{"formula": "Sc2HfMn", "sg": "P4/mmm", "xc": "GGA-PBEsol", "bulk modulus [GPa]": 79}
{"formula": "ordered Mg0.5Hg0.5O", "sg": "C2/c", "xc": "GGA-PBEsol", "bulk modulus [GPa]": 99}
{"formula": "rubidium calcium chloride (RbCa2Cl5)", "sg": "Immm", "xc": "GGA-PBEsol", "bulk modulus [GPa]": 28}
{"formula": "InB6P7", "sg": "Imm2", "xc": "MACE-MPA-0 (machine-learned potential)", "bulk modulus [GPa]": 117}
{"formula": "lanthanum rhodium zinc boride (LaRh2Zn2B)", "sg": "P4/mmm", "xc": "GGA-PBEsol", "bulk modulus [GPa]": 140}
{"formula": "calcium copper oxide (Ca2CuO3)", "sg": "Immm", "xc": "r2SCAN meta-GGA", "bulk modulus [GPa]": 125}
{"formula": "YHfNO2", "sg": "I212121", "xc": "GGA-PBEsol", "bulk modulus [GPa]": 195}
{"formula": "MgIn3 intermetallic", "sg": "Pm-3m", "xc": "PET-OMAD-S (machine-learned potential)", "bulk modulus [GPa]": 44}
{"formula": "CdHg2ZnTe3S", "sg": "Cm", "xc": "MACE-MPA-0 (machine-learned potential)", "bulk modulus [GPa]": 39}
{"formula": "ordered Sc0.5Al0.5N", "sg": "P3m1", "xc": "GGA-PBEsol", "bulk modulus [GPa]": 162}
{"formula": "rubidium sodium magnesium fluoride (Rb2NaMgF6)", "sg": "Fm-3m", "xc": "GGA-PBEsol", "bulk modulus [GPa]": 40}
{"formula": "TaIr intermetallic", "sg": "Cmcm", "xc": "GGA-PBEsol", "bulk modulus [GPa]": 282}
{"formula": "Ta2MoAlN2", "sg": "P4/nmm", "xc": "GGA-PBEsol", "bulk modulus [GPa]": 250}
{"formula": "SrCaRhGa intermetallic", "sg": "R3m", "xc": "GGA-PBEsol", "bulk modulus [GPa]": 30}
{"formula": "BVO4", "sg": "I41/amd", "xc": "GGA-PBEsol", "bulk modulus [GPa]": 274}
{"formula": "AgHSe", "sg": "Aem2", "xc": "rVV10", "bulk modulus [GPa]": 18}
{"formula": "magnesium zinc cadmium selenide (MgZnCd2Se4)", "sg": "Cm", "xc": "GGA-PBEsol", "bulk modulus [GPa]": 53}
{"formula": "calcium magnesium sulfide (Ca2MgS3)", "sg": "P-3m1", "xc": "r2SCAN meta-GGA", "bulk modulus [GPa]": 67}
{"formula": "Al2GeO5", "sg": "Cmcm", "xc": "MACE-MPA-0 (machine-learned potential)", "bulk modulus [GPa]": 186}
{"formula": "In3PAs2", "sg": "Imm2", "xc": "r2SCAN meta-GGA", "bulk modulus [GPa]": 61}
{"formula": "Mg2Ir2Al intermetallic", "sg": "Immm", "xc": "GGA-PBEsol", "bulk modulus [GPa]": 124}
{"formula": "W2Ru2GeSi7", "sg": "P4mm", "xc": "GGA-PBEsol", "bulk modulus [GPa]": 217}
{"formula": "CaPd5Si", "sg": "P4/mmm", "xc": "SevenNet-l3i5 (machine-learned potential)", "bulk modulus [GPa]": 121}
{"formula": "Zn4CdS5", "sg": "I-4m2", "xc": "GGA-PBEsol", "bulk modulus [GPa]": 75}
{"formula": "Nb4SiGeC2", "sg": "P-6m2", "xc": "GGA-PBEsol", "bulk modulus [GPa]": 212}
{"formula": "SrCa2TeO6", "sg": "R-3", "xc": "HSE06 hybrid DFT", "bulk modulus [GPa]": 107}
{"formula": "SrO", "sg": "Pm-3m", "experiment": "SrO (Fm-3m): bulk modulus 89 GPa", "xc": "GGA-PBEsol", "bulk modulus [GPa]": 100}
{"formula": "InAl4As3P2", "sg": "Imm2", "xc": "GGA-PBEsol", "bulk modulus [GPa]": 74}
{"formula": "NbMnRuIr intermetallic", "sg": "F-43m", "xc": "PET-OMat-S (machine-learned potential)", "bulk modulus [GPa]": 237}
{"formula": "ordered Si0.5Ge0.1Sn0.4", "sg": "I-4m2", "xc": "GGA-PBEsol", "bulk modulus [GPa]": 64}
{"formula": "Sc4GeSe2O", "sg": "P2/m", "xc": "GGA-PBEsol", "bulk modulus [GPa]": 98}
{"formula": "Ti3S2Se2Te2", "sg": "P3m1", "xc": "rVV10", "bulk modulus [GPa]": 36}